{"compound": "Cd₄P₅I", "space_group": "I4̄, no. 82", "method": "DFT-r2SCAN", "magnetic moment per atom [μB per atom]": 0.00}
{"compound": "TiSnF₆", "space_group": "R3̄, no. 148", "method": "r²SCAN+rVV10", "magnetic moment per atom [μB per atom]": 0.00}
{"compound": "SeI2Br", "space_group": "Imm2", "method": "DFT-r2SCAN", "magnetic moment per atom [μB per atom]": 0.00}
{"compound": "KMg4As3", "space_group": "R-3m", "method": "r²SCAN+rVV10", "magnetic moment per atom [μB per atom]": 0.00}
{"compound": "SnGeSi₂", "space_group": "I4̄2d, no. 122", "method": "DFT-r2SCAN", "magnetic moment per atom [μB per atom]": 0.00}
{"compound": "ZrBi", "space_group": "Pm3̄m, no. 221", "method": "r²SCAN+rVV10", "magnetic moment per atom [μB per atom]": 0.00}
{"compound": "Sr₂OF₂", "space_group": "P3̄m1, no. 164", "method": "DFT-r2SCAN", "magnetic moment per atom [μB per atom]": 0.00}
{"compound": "RbSnAs", "space_group": "P6₃mc, no. 186", "method": "DFT-r2SCAN", "magnetic moment per atom [μB per atom]": 0.00}
{"compound": "Ni3ZnGa2", "space_group": "P6/mmm", "method": "DFT-r2SCAN", "magnetic moment per atom [μB per atom]": 0.00}
{"compound": "ScCoSi", "space_group": "Pnma, no. 62", "method": "DFT-r2SCAN", "magnetic moment per atom [μB per atom]": 0.00}
{"compound": "CsCl-type LaCd", "space_group": "Pm-3m", "method": "DFT-r2SCAN", "magnetic moment per atom [μB per atom]": 0.21}
{"compound": "cubic CsClO4", "space_group": "F-43m", "method": "DFT-r2SCAN", "magnetic moment per atom [μB per atom]": 0.00}
{"compound": "CaAl", "space_group": "Cmcm, no. 63", "method": "DFT-r2SCAN", "magnetic moment per atom [μB per atom]": 0.00}
{"compound": "KSnC₃Sb", "space_group": "P3̄m1, no. 164", "method": "r²SCAN+rVV10", "magnetic moment per atom [μB per atom]": 0.00}
{"compound": "KInCl₃F", "space_group": "P6₃22, no. 182", "method": "DFT-r2SCAN", "magnetic moment per atom [μB per atom]": 0.00}
{"compound": "Cr2Se3", "space_group": "P63/mcm", "method": "r²SCAN+rVV10", "magnetic moment per atom [μB per atom]": 0.00}